Simulation summary

At the HSE06 hybrid DFT level, Rh1 Ti1 V1 (space group P2/c) ((001) in-plane biaxial strain of -1.5%) shows an electronic DOS in a window of about ±0.4 eV centered on the Fermi energy of 0.607 states/eV per atom, a strain energy per atom of 6.087 meV/atom and a mean in-plane normal stress in the tension-positive convention of -4.461 GPa.
At the DFT (PBEsol) level, Ge3 N4 O2 Si1 (space group P1) shows a volume of 13.3 Å3/atom.